formula	symmetry	theory	remark	formation enthalpy [eV atom⁻¹]	measured
rhombohedral PbSnI6	R3	PET-OMAD-S+D3(BJ) (machine-learned potential)	-	-0.79	-
trigonal Tl6Al5GaS3Se9	P31m	MACE-MPA-0 (machine-learned potential)	doubtful: it includes the strain energy of another functional's geometry	-0.37	-
orthorhombic ordered PbZr0.5Hf0.25Ti0.25O3	Amm2	SCAN	doubtful: it includes the strain energy of another functional's geometry	-2.74	-
cubic Nb12Al2GaSn	Fm-3	r2SCAN meta-GGA	-	-0.23	-
monoclinic ordered Cd0.375Zn0.625S	Pm	PBE+D3(BJ)	-	-0.87	-
2H-SiC	-	DFT (PBEsol)	-	-0.27	SiC (phase not stated): formation enthalpy -0.325 eV/atom (298 K)
tetragonal Zr4CAs4	I4/mmm	DFT (PBEsol)	-	-0.37	-
B1 InN	-	DFT (PBEsol)	-	0.16	InN (wurtzite, P63mc): formation enthalpy -4.6 kcal/mol, or -0.0997 eV/atom (298 K)
monoclinic Ta6Mo	C2/m	PET-OMat-S (machine-learned potential)	-	-0.06	-
monoclinic InGa3Al2As2Sb4	C2	DFT-LDA	doubtful: it includes the strain energy of another functional's geometry	0.03	-
cubic ordered V3Sn0.25Ge0.25Si0.5	Fm-3	PET-OMat-S (machine-learned potential)	-	-0.32	-
monoclinic ordered Ga0.4Al0.6As0.4Sb0.4P0.2	Cm	rSCAN	doubtful: it includes the strain energy of another functional's geometry	-0.42	-